Task: estimate the r²SCAN result for CuIrMg3 (space group Cmcm).
Answer: minimum Mg–Ir interatomic distance 2.63 Å and minimum Mg–Cu interatomic distance 2.65 Å

Task: estimate the r²SCAN result for AuCo2Zr6 (space group Immm).
Answer: minimum Co–Co interatomic distance 2.52 Å, minimum Zr–Co interatomic distance 2.55 Å and minimum Zr–Au interatomic distance 2.85 Å

Task: estimate the r²SCAN+rVV10 result for BrH2LuO2 (space group Pnma).
Answer: minimum O–H interatomic distance 0.97 Å, minimum Lu–O interatomic distance 2.27 Å and minimum H–Br interatomic distance 2.61 Å

Task: estimate the r²SCAN+U result for BaMoSbO6 (space group P312).
Answer: minimum Mo–O interatomic distance 1.98 Å, minimum Sb–O interatomic distance 1.99 Å and minimum Ba–O interatomic distance 2.75 Å

Q: What does r²SCAN+rVV10 give for IP7Sr2 (space group P2_13)?
A: The minimum P–P interatomic distance is 2.16 Å, the minimum Sr–P interatomic distance is 3.13 Å and the minimum Sr–I interatomic distance is 3.35 Å.

Q: What does r²SCAN+rVV10 give for Cl9Cs3Ru2 (space group P6_3/mmc)?
A: The minimum Ru–Cl interatomic distance is 2.34 Å and the minimum Cs–Cl interatomic distance is 3.50 Å.

Task: estimate the r²SCAN result for Ba3GaO9Pu2 (space group P-3m1).
Answer: minimum Ga–O interatomic distance 2.02 Å, minimum Pu–O interatomic distance 2.15 Å and minimum Ba–O interatomic distance 2.93 Å

Q: What does r²SCAN+rVV10 give for BaAgSe2 (space group P4/mmm)?
A: The minimum Ag–Se interatomic distance is 2.59 Å and the minimum Ba–Se interatomic distance is 3.37 Å.

Task: estimate the r²SCAN result for BiMg8Pd2 (space group C2/m).
Answer: minimum Mg–Pd interatomic distance 2.64 Å and minimum Mg–Bi interatomic distance 3.03 Å

Q: What does r²SCAN give for Th2Pd (space group I4/mcm)?
A: The minimum Pd–Pd interatomic distance is 2.98 Å and the minimum Th–Pd interatomic distance is 3.12 Å.

Task: estimate the r²SCAN result for HHoOS (space group P2_1/m).
Answer: minimum O–H interatomic distance 0.97 Å, minimum Ho–O interatomic distance 2.32 Å and minimum H–S interatomic distance 2.70 Å

Task: estimate the r²SCAN result for Al6RhSi2 (space group P-62m).
Answer: minimum Al–Si interatomic distance 2.51 Å and minimum Rh–Al interatomic distance 2.52 Å

Q: What does r²SCAN+rVV10 give for NiTe (space group P4/nmm)?
A: The minimum Ni–Te interatomic distance is 2.50 Å.

Q: What does r²SCAN give for AlNaO8Si3 (space group P-1)?
A: The minimum Si–O interatomic distance is 1.60 Å, the minimum Al–O interatomic distance is 1.74 Å and the minimum Na–O interatomic distance is 2.36 Å.

Task: estimate the r²SCAN result for Li2AgPO4 (space group I-42m).
Answer: minimum P–O interatomic distance 1.55 Å, minimum Li–O interatomic distance 2.00 Å and minimum Ag–O interatomic distance 2.35 Å

Task: estimate the r²SCAN+U result for AlFeLi2O4 (space group Pc).
Answer: minimum Al–O interatomic distance 1.76 Å, minimum Fe–O interatomic distance 1.88 Å and minimum Li–O interatomic distance 1.95 Å

Task: estimate the r²SCAN+rVV10 result for BrClCsCu2I (space group P2_1/m).
Answer: minimum Cu–Cl interatomic distance 2.32 Å, minimum Cu–Br interatomic distance 2.50 Å, minimum Cu–I interatomic distance 2.64 Å and minimum Cs–Cl interatomic distance 3.55 Å

Q: What does r²SCAN+rVV10 give for KCuPu2Cl8 (space group P-1)?
A: The minimum Cu–Cl interatomic distance is 2.11 Å, the minimum Pu–Cl interatomic distance is 2.77 Å and the minimum K–Cl interatomic distance is 2.97 Å.

Q: What does r²SCAN give for Pd2Au13 (space group P-1)?
A: The minimum Au–Au interatomic distance is 2.86 Å and the minimum Pd–Au interatomic distance is 2.86 Å.

Task: estimate the r²SCAN result for ordered Sr0.5Ca0.5PdSn2 (space group Amm2).
Answer: minimum Pd–Sn interatomic distance 2.77 Å, minimum Ca–Pd interatomic distance 3.14 Å and minimum Sr–Pd interatomic distance 3.15 Å

Q: What does r²SCAN+rVV10 give for Ce3K4PuSe8 (space group R-3m)?
A: The minimum Pu–Se interatomic distance is 2.96 Å, the minimum Ce–Se interatomic distance is 2.99 Å and the minimum K–Se interatomic distance is 3.30 Å.

Task: estimate the r²SCAN result for Ba2AlOsO6 (space group Fm-3m).
Answer: minimum Al–O interatomic distance 1.96 Å, minimum Os–O interatomic distance 1.99 Å and minimum Ba–O interatomic distance 2.80 Å

Q: What does r²SCAN+rVV10 give for SbY2Zn (space group Amm2)?
A: The minimum Zn–Sb interatomic distance is 2.80 Å and the minimum Y–Zn interatomic distance is 2.94 Å.

Q: What does r²SCAN+rVV10 give for CCl4IY4 (space group C2/m)?
A: The minimum Y–C interatomic distance is 2.39 Å, the minimum Y–Cl interatomic distance is 2.71 Å and the minimum Y–I interatomic distance is 3.18 Å.

Q: What does r²SCAN give for CeGe2Ni2Sc (space group P-3m1)?
A: The minimum Ni–Ge interatomic distance is 2.42 Å, the minimum Sc–Ni interatomic distance is 2.72 Å and the minimum Ce–Ge interatomic distance is 3.14 Å.

Task: estimate the r²SCAN result for AlGaZnZr (space group Pmmm).
Answer: minimum Zn–Al interatomic distance 2.85 Å and minimum Zr–Ga interatomic distance 2.85 Å

Q: What does r²SCAN give for CuLaMnSe3 (space group P2_1/m)?
A: The minimum Cu–Se interatomic distance is 2.46 Å, the minimum Mn–Se interatomic distance is 2.65 Å and the minimum La–Se interatomic distance is 3.01 Å.

Task: estimate the r²SCAN+rVV10 result for Hf4Se8Sr (space group R-3m).
Answer: minimum Hf–Se interatomic distance 2.65 Å and minimum Sr–Se interatomic distance 3.01 Å

Task: estimate the r²SCAN result for FeSn2Ta6 (space group P-62m).
Answer: minimum Ta–Fe interatomic distance 2.47 Å and minimum Ta–Sn interatomic distance 2.86 Å

Task: estimate the r²SCAN result for UCu2Ge2 (space group I4/mmm).
Answer: minimum Cu–Ge interatomic distance 2.43 Å and minimum U–Ge interatomic distance 3.15 Å

Task: estimate the r²SCAN result for GeMgZn (space group P4/nmm).
Answer: minimum Zn–Ge interatomic distance 2.61 Å and minimum Mg–Ge interatomic distance 2.70 Å

Q: What does r²SCAN+rVV10 give for K8As2Se (space group Immm)?
A: The minimum K–Se interatomic distance is 3.28 Å, the minimum K–K interatomic distance is 3.32 Å and the minimum K–As interatomic distance is 3.38 Å.